Calculated properties

We ran r2SCAN meta-GGA on interstitial He in Sr2RhO3 (space group Immm) and found that its binding energy of one added He atom is -1.18 eV, its volume that one added He atom takes up is 4.9 Å³ and its change of the cell's net moment with one He atom added is 0.00 μB.
We ran r2SCAN meta-GGA on interstitial He in WC-type VN (space group P-6m2) and found that its binding energy of one added He atom is -4.52 eV, its volume that one added He atom takes up is 4.6 Å³ and its change of the cell's net moment with one He atom added is 0.00 μB.
When helium in an interstitial position (Heᵢ) in orthorhombic titanium gallium carbide (Ti₃GaC) (space group Cmcm) is calculated with r2SCAN meta-GGA, the binding energy of one added He atom is -2.56 eV, the volume that one added He atom takes up is 3.2 Å³ and the change of the cell's net moment with one He atom added is 0.00 μB.
When helium in an interstitial position (Heᵢ) in rhombohedral nickel silicide (Ni₃Si₄) (space group R3̄m) is calculated with r2SCAN meta-GGA, the binding energy of one added He atom is -2.19 eV, the volume that one added He atom takes up is 4.0 Å³ and the change of the cell's net moment with one He atom added is 0.00 μB.